Computed values

DD-PBE0 gives the neutral sulfur self-interstitial (Sᵢ) in La₃CdAlS₇ in P6₃, no. 173 (24-atom cell) a calculated largest spacing between adjacent energy levels near the Fermi level of 2.736 eV and a calculated energy of the lowest unoccupied state relative to the highest occupied state of 2.736 eV.